## [InBr(H2O)5]²⁺ dissolved in water, singlet with an octahedral ligand arrangement
ωB97M-V/SMD//B3LYP-D4 with no outer waters results
WBI of the In-Br bond: 0.82
lowest In–O(H2O) WBI: 0.29
highest WBI among the In–H2O bonds: 0.30